Calculated properties

Task: estimate the r2SCAN+U+rVV10 result for a NiSO$_{4}$(112) slab (Cmcm, No. 63).
Answer: specific surface energy 0.8 J m⁻²

Task: estimate the a search for surface states (r2SCAN+rVV10) result for Ag$_{2}$GeS$_{3}$ (Cmc2$_{1}$, No. 36).
Answer: surface band gap (semilocal DFT) 0.93 eV

Task: estimate the DFT-r2SCAN result for ZnAl (R$\bar{3}$m, No. 166).
Answer: modulus of rigidity 29 GPa and Young's modulus 78 GPa

Q: What does DFT-r2SCAN give for Sc$_{2}$Co$_{5}$B$_{4}$ (Pbam, No. 55)?
A: The bulk modulus B$_{0}$ is 211 GPa.